Cl-covered Si(100)-p(2×1) with all dimers doubly occupied (one Cl per dimer Si), F atom (bonded to Si of the surface; F-surface Si 1.64 Å) of reacted F2 (split into 2 × F (on Si)), coverage = 0.85/nm2 by PBEsol ΔSCF on r²SCAN+rVV10 geometries (remark: other products may be lower) -> F 1s XPS binding energy referred to the vacuum level of the surface before adsorption and calibrated to a single measured peak 691.67 eV
interstitial O near the SiO2/Si(110) interface, 0.3 Å into Si from interface 1, 3 Si bonds at q = +2, 2 Si bonds at q = 0 by TASK (remark: one site in one model; its depth differs with its charge; the same calculation in HSE06 missed its lab check) -> effective correlation energy U_eff at charge state +1 -1.76 eV
atomic Si adsorbed on Si-terminated HfSi(210) (axes b < c < a) by RPBE//rev-vdW-DF2 (remark: the same calculation in rev-vdW-DF2 missed its lab check) -> formation energy (reference species: SiH4(g), H2(g)) 0.17 eV
clean (0001) facet of Co, reaction Hf(NMe2)4 → Hf(NMe2)3* + NMe2* (Hf(NMe2)4 = tetrakis(dimethylamido)hafnium) at a full inhibitor layer of butanethiol (bound by BuSH → C4H9S* + ½ H2; 6.1 per nm²), less one molecule per cell,, surface cell area 1.47 nm², p = 10 Pa by transition-state theory on r²SCAN+rVV10 (remark: not checked against measurements; a structure isn't fully relaxed; a surface atom is drawn up, over an unknown barrier; from a constrained structure, not a true saddle; the final products' energy is unknown; with estimated vibrations) -> log10 of the net rate per site in s⁻¹ at 150 °C, ignoring competing reactions -50.9, log10 of the net rate per site in s⁻¹ at 250 °C, ignoring competing reactions -42.2, log10 of the net rate per site in s⁻¹ at 350 °C, ignoring competing reactions -36.3